Computed values

Ti$_{4}$MoCo(0 1 0) surface in Cmmm by r2SCAN → adsorption energy of H by r2SCAN -0.75 eV, adsorption energy of N by r2SCAN -3.71 eV, adsorption energy of H less that of N by r2SCAN 2.96 eV
Li$_{2}$LaCu$_{9}$ in R-3m, slab: large by r2SCAN → adsorption energy of H by r2SCAN -0.53 eV